Calculated properties

| crystal | theory | remark | result |
|---|---|---|---|
| amorphous Si63Ca14Zn12B11 oxide | r2SCAN | a learned potential made the glass | ε(0) 5.85 |
| amorphous silicon aluminum phosphorus oxide (Al/(Si+Al+P) = 0.13, P/(Si+Al+P) = 0.08) | r2SCAN with HSE06's shift | a learned potential made the glass | calculated Tauc gap 7.37 eV; real part of the refractive index at 633 nm 1.492 |